Computed values

Task: estimate the PBE result for WMoS2Se2 (P3m1) (at 1.5 GPa).
Answer: reciprocal of the direction-averaged inverse hole effective mass 0.743 m0

Task: estimate the PBE+D3 result for 21R-silicon carbide.
Answer: reciprocal of the direction-averaged inverse hole effective mass 0.634 m0
Measurements on SiC (phase not stated) find a hole mass of 1 m_e (mean value).

Task: estimate the rSCAN result for AlPb2TaO6 (Fm-3m).
Answer: reciprocal of the direction-averaged inverse hole effective mass 0.465 m0

Task: estimate the LDA result for PbSb2Nb2O9 (I4/mmm).
Answer: reciprocal of the direction-averaged inverse hole effective mass 0.776 m0